α-cristobalite SiO₂(101) slab with single (Q3) silanols at a coverage of 4.9 nm⁻², C atom (in C2H5Zn; bonded to 3 H and C) of the adsorbed product of the step O-SiMe3* + ZnEt2 → O-ZnEt* + SiMe3Et (earlier: SiMe3(NMe2) binds at O-H and loses NMe2 as HNMe2), adsorbed at an areal density of 0.61/nm² / r2SCAN on r2SCAN+rVV10 geometries (remark: the product may have lower forms) / Bader charge of C (ground state): 0.00 e / Bader charge of C (with the core hole, counting its charge): -1.05 e / adsorbate's gain of Bader electrons with the core hole (which overstates the charge transfer): 0.10
reaction cyclo[C(CH2CH3)CH2CH2CHCH]* → EtCpH* + H* on Mo(110), EtCpH: 1-ethylcyclopentadiene / harmonic transition-state theory on rev-vdW-DF2 (remark: this method missed its lab check on barriers) / log10 of the forward rate constant in s⁻¹ (200 °C): 12.1 / log10 of the forward rate constant in s⁻¹ (300 °C): 12.3 / log10 of the forward rate constant in s⁻¹ (400 °C): 12.5 / log10 of the backward rate constant in s⁻¹ (300 °C, per site at unit coverages): 6.9
dissociation of GaOF⁻ into GaO⁻ and F in the gas phase / ωB97M-V//ωB97X-D3(BJ) (remark: not checked against measurements) / dissociation energy at 0 K: 3.82 eV
oxygen interstitial (O_i) in amorphous In-Zn oxide with In:Zn = 1:3, E_F at the CBM, referenced to ½O₂ / HSE06 hybrid DFT (remark: a learned potential made the glass; not checked against measurements, and a related check on crystals missed) / standard deviation over sites of the formation energy (charge 0): 0.13 eV / standard deviation over sites of the formation energy (charge -2): 0.26 eV